{"compound": "Co1 Sn1 Te2 Zr2", "space_group": "#115", "method": "r²SCAN", "site magnetic moment (max.) [μ_B]": 1.79, "saturation magnetization [T]": 0.00, "absolute value of the spin polarization at EF [%]": 0.00, "min(E_non-FM) − EFM [meV per magnetic atom]": -48}
{"compound": "B144 O23 Ru1", "space_group": "#156", "method": "r²SCAN", "formation enthalpy [eV per atom]": -0.70}